DFT results

[DFT (PBE)] HfZrGe2S2 in P4mm, neutral Zr vacancy, 24-atom cell, from the pure elements: E_form = 3.44 eV
[DFT (r2SCAN)] Ba2SrSi6 in P-1, #2, neutral interstitial Sr, 36-atom host supercell, chemical potentials taken from the elemental phases: E_form = 3.98 eV
[DFT (r2SCAN)] InGa2Al3N6 in P1, #1, neutral vacant Ga site (site 1 of 2), 24-atom host supercell, chemical potentials taken from the elemental phases: E_form = 7.11 eV
[optB88-vdW] LiBeAs in P4/nmm, neutral As vacancy, 48-atom cell, from the pure elements (remark: doubtful: it includes the strain energy of another functional's geometry): E_form = 3.56 eV
[PET-OMat-S (machine-learned potential)] NaO in P-62m, neutral O vacancy (site 1 of 2), 36-atom cell, Na-rich: E_form = -1.00 eV
[DFT (r2SCAN)] MoAl12 in Im-3, neutral H interstitial, 26-atom cell, Mo-rich (remark: doubtful: it includes the strain energy of another functional's geometry): E_form = 0.51 eV
[DFT (r2SCAN)] AgReO4 in I41/a, neutral O vacancy, 24-atom cell, from the pure elements: E_form = 3.71 eV
[PET-MAD-S 1.6 (machine-learned potential)] In3Ga3PAs5 in R3, #146, neutral As-on-Ga antisite defect, 24-atom host supercell, chemical potentials taken from the elemental phases: E_form = 1.95 eV
[DFT (r2SCAN)] In5GaP4As2 in P1, #1, neutral interstitial P, 24-atom host supercell, chemical potentials taken from the elemental phases (remark: doubtful: it includes the strain energy of another functional's geometry): E_form = 3.07 eV
[SevenNet-0 (machine-learned potential)] MgZn3O4 in Pm-3m, #221, neutral vacant Zn site, 32-atom host supercell, chemical potentials taken from the elemental phases: E_form = 3.68 eV
[WC] B1 NbC, neutral vacant Nb site, in the niobium-rich limit, using a cell of 32 atoms (remark: doubtful: it includes the strain energy of another functional's geometry): E_form = 5.19 eV
[revPBE] TiIrO4 in Cmmm, #65, neutral vacant O site (next to 2 Ir and 1 Ti), 24-atom host supercell, chemical potentials taken from the elemental phases (remark: doubtful: it includes the strain energy of another functional's geometry): E_form = 3.27 eV
[DFT (PBE)] Li2TaNbO6 in Amm2, #38, neutral vacant O site (next to 2 Li and 1 Ta), 30-atom host supercell, chemical potentials taken from the elemental phases: E_form = 5.40 eV
[DFT (PBEsol)] SiGe in Cm, #8, neutral vacant Si site (site 1 of 6), in the silicon-rich limit, using a cell of 36 atoms: E_form = 3.01 eV
[PET-OMat-S+D3(BJ) (machine-learned potential)] Sb2Te3, neutral Sb-on-Te antisite defect (3-fold site) in a sheet, biaxially strained in plane by -2%, supercell of 45 atoms, antimony-rich: E_form = 0.58 eV
[SevenNet-l3i5 (machine-learned potential)] In4SbP3 in P-43m, #215, neutral vacant In site, 32-atom host supercell, chemical potentials taken from the elemental phases: E_form = 1.89 eV
[MACE-MPA-0 (machine-learned potential)] NaLiNb2O6 in R3, #146, neutral Li-on-Nb antisite defect (site 1 of 2), 40-atom host supercell, chemical potentials taken from the elemental phases: E_form = 9.55 eV
[WC] Si, neutral interstitial Si, 54-atom host supercell, chemical potentials taken from the elemental phases (remark: doubtful: it includes the strain energy of another functional's geometry): E_form = 3.18 eV
[r²SCAN+D3(BJ)] Mo3ReS6Se2 in Cm, #8, neutral vacant Mo site (site 2 of 3), 24-atom host supercell, chemical potentials taken from the elemental phases: E_form = 5.81 eV
[DFT (PBE)] A15 Ti3Hg in Pm-3n, neutral Hg vacancy, 32-atom cell, Ti-rich: E_form = 2.91 eV
[DFT-LDA] beta-Ge3N4 in P63/m, neutral Ge interstitial, 28-atom cell, Ge-rich (remark: doubtful: it includes the strain energy of another functional's geometry): E_form = 4.24 eV
[DFT (PBEsol)] BaSn3 in P6_3/mmc, #194, neutral N interstitial defect, in the tin-rich limit, using a cell of 24 atoms: E_form = 0.93 eV
[DFT (PBE)] SnGe3Si8 in P3m1, #156, neutral Ge-on-Si antisite defect (site 3 of 8), 36-atom host supercell, chemical potentials taken from the elemental phases: E_form = -0.02 eV
[PBE+D3(BJ)] MgZn5O6 in R3, #146, neutral vacant O site (site 4 of 4), 24-atom host supercell, chemical potentials taken from the elemental phases (remark: doubtful: it includes the strain energy of another functional's geometry): E_form = 4.07 eV